DFT results

| compound | symmetry | case | method | average outward breathing displacement of the defect's nearest neighbours [Å] | largest displacement of a host atom [Å] |
|---|---|---|---|---|---|
| BaCaIr2N2 | P-4m2 | Ca_Ir^{0} defect, 24-atom host supercell | r²SCAN | 0.100 | 0.350 |